First-principles data

Within HSE06 hybrid DFT, AgCuHgGeSe4 [Ama2] (-1.2% uniaxial strain along [100]) is found to have a calculated band gap Eg of 0.0 eV.